Computed values

Within r²SCAN+rVV10, the reaction SiF4(g) → SiF3* + F* (dissociative adsorption) at two bonded surface atoms (bare Si and bare Si) on otherwise H-terminated Si(110) (1.25 nm² cell) is found to have a change in outward dipole moment per cell from the initial surface to the transition state of -0.29 e Å, a q_Hirshfeld(reacting F) at the TS of -0.10 e and a change in the cell's outward dipole (with the products adsorbed, from the surface before the step) of -0.30 e Å.